{"compound": "RuRh3In4", "space_group": "P4/mmm", "method": "r2SCAN+rVV10", "total magnetic moment per atom [μ_B/atom]": 0.00}